Simulation summary

crystal & space group & system & method & remark & result & measured \\
\hline
Co1 Cs2 Pd2 S4 & Fmmm & - & GGA-PBEsol & doubtful & calculated width of the largest electronic gap close to E$_{F}$ 0.315 eV & - \\
C1 Ge5 Si6 & C222 & - & HSE & - & calculated width of the largest electronic gap close to E$_{F}$ 0.633 eV; calculated HOMO-LUMO energy gap ΔE$_{HL}$ 0.633 eV & - \\
Cl2 I4 Rb2 Th1 & C2/m & neutral V$_\text{Th}$ defect, 36-atom supercell & HSE & - & calculated width of the largest electronic gap close to E$_{F}$ 2.487 eV; calculated HOMO-LUMO energy gap ΔE$_{HL}$ 2.487 eV & - \\
Al1 As2 In3 P2 & Amm2 & Sn$_\text{In}$ defect (site 2 of 2), sublattice concentration 1/12 & vdW-DF3-opt2 & - & calculated width of the largest electronic gap close to E$_{F}$ 0.215 eV; calculated HOMO-LUMO energy gap ΔE$_{HL}$ 0.000 eV & - \\
Pt4S3Se4Te & Cm & - & HSE & - & calculated width of the largest electronic gap close to E$_{F}$ 0.276 eV; calculated HOMO-LUMO energy gap ΔE$_{HL}$ 0.276 eV & - \\
Cd1 Se3 Zn2 & Cc & - & LDA & - & calculated width of the largest electronic gap close to E$_{F}$ 0.714 eV; calculated HOMO-LUMO energy gap ΔE$_{HL}$ 0.714 eV & - \\
Al6 Hf1 Mg1 N8 & C2/m & O$_\text{N}$ defect (site 2 of 4), sublattice concentration 1/16 & HSE & - & calculated width of the largest electronic gap close to E$_{F}$ 1.992 eV; calculated HOMO-LUMO energy gap ΔE$_{HL}$ 0.000 eV & - \\
Ir1 Ta1 Zn2 & F$\bar{4}$3m & Al$_\text{Zn}$ defect (next to 4 Ir and 4 Zn), sublattice concentration 1/16 & HSE & - & calculated width of the largest electronic gap close to E$_{F}$ 0.354 eV; calculated HOMO-LUMO energy gap ΔE$_{HL}$ 0.000 eV & - \\
Li2BaMnV2O8 & P-3 & neutral Li vacancy, 42-atom cell & HSE & - & calculated width of the largest electronic gap close to E$_{F}$ 2.560 eV; calculated HOMO-LUMO energy gap ΔE$_{HL}$ 0.178 eV; net μ$_{spin}$ per cell 14 Bohr magnetons; maximum local spin moment 4.090 Bohr magnetons & - \\
SnGe5SeTe5 & Pm & Cu substituting for Sn, 1 in 4 & r²SCAN & - & calculated width of the largest electronic gap close to E$_{F}$ 0.542 eV; calculated HOMO-LUMO energy gap ΔE$_{HL}$ 0.000 eV & - \\
B4 Ga3 P7 & I$\bar{4}$m2 & - & HISS & - & calculated width of the largest electronic gap close to E$_{F}$ 1.495 eV; calculated HOMO-LUMO energy gap ΔE$_{HL}$ 1.495 eV & - \\
hafnon (hafnium silicate) & - & Na$_\text{Hf}$ defect, 25% Na substitution & r²SCAN & - & calculated width of the largest electronic gap close to E$_{F}$ 4.626 eV; calculated HOMO-LUMO energy gap ΔE$_{HL}$ 0.000 eV & undoped HfSiO4 (amorphous): band gap 6.0 eV \\